First-principles data

According to PET-OMAD-S (machine-learned potential), Cu1 Rh3 (space group I4/mmm, #139) has a lowest ω_opt(Γ) (< 0 if imaginary) of 182.1 cm^-1.
According to GGA-PBEsol, Lu2SnN (space group R-3m) has a lowest ω_opt(Γ) (< 0 if imaginary) of 80.90 cm^-1, a phonon resistivity ρph perpendicular to c at T = 300 K of 12.74 micro-ohm cm, a ρph(300 K) along c of 48.11 micro-ohm cm, an electron-phonon coupling constant λ of 0.229 and an average distance an electron travels between collisions at 300 K of 12.54 nm.
At the r²SCAN level, As1 Ga5 P1 Sb3 (space group R3m, #160) (biaxially strained by +1.6% in the (10-10) plane, cell otherwise fixed) shows a lowest ω_opt(Γ) (< 0 if imaginary) of 37.62 cm^-1.
At the EAM (force field) level, Ag1 Ni5 (space group Pmmm, #47) (at the lattice parameters of AgCu5) shows a lowest ω_opt(Γ) (< 0 if imaginary) of 73.59 cm^-1.
According to PET-OMAD-S (machine-learned potential), Li1 Sn1 Y2 (space group P4/mmm, #123) has a lowest ω_opt(Γ) (< 0 if imaginary) of 84.82 cm^-1.
At the GGA-PBEsol level, Bi1 Cl6 Cs1 Cu2 (space group R-3, #148) (uniaxial strain ε = -3% along [0001]) shows a lowest ω_opt(Γ) (< 0 if imaginary) of 23.81 cm^-1, a ⟨ε∞⟩ of 3.703, a long-wavelength index of refraction (isotropic average) of 1.924 and a signed birefringence (nε − nω) of -0.379.
According to LDA+SOC, Au2CdI4 (space group I-42m) (on the lattice of Ag2CdI4) has a lowest ω_opt(Γ) (< 0 if imaginary) of 24.99 cm^-1.
At the PET-OMat-S (machine-learned potential) level, Ca2AuP (space group Fm-3m) shows a lowest ω_opt(Γ) (< 0 if imaginary) of 83.96 cm^-1, an average κL at 300 K of 1.652 W m-1 K-1 and an average κL at 300 K (isotopically pure) of 1.659 W m-1 K-1.
According to GGA-PBEsol, Pt1 Ta1 Zn2 (space group P4mm, #99) has a lowest ω_opt(Γ) (< 0 if imaginary) of 105.0 cm^-1, a phonon resistivity ρph perpendicular to c at T = 300 K of 21.26 micro-ohm cm, a ρph(300 K) along c of 20.25 micro-ohm cm, an electron-phonon coupling constant λ of 0.400 and an average distance an electron travels between collisions at 300 K of 11.25 nm.
At the MACE-MPA-0 (machine-learned potential) level, Cd1 Cu1 O2 (space group I-42d, #122) shows a lowest ω_opt(Γ) (< 0 if imaginary) of 78.08 cm^-1.
According to SOGGA11, Fr2ScInI6 (space group Fm-3m) (on the lattice of Fr2YInI6) has a lowest ω_opt(Γ) (< 0 if imaginary) of -59.08 cm^-1, a ⟨ε∞⟩ of 2.909, a long-wavelength index of refraction (isotropic average) of 1.706 and a signed birefringence (nε − nω) of 0.000.
At the PET-MAD-S 1.6 (machine-learned potential) level, Ca1 Cs1 F1 I3 Rb1 (space group Imm2, #44) shows a lowest ω_opt(Γ) (< 0 if imaginary) of 21.53 cm^-1.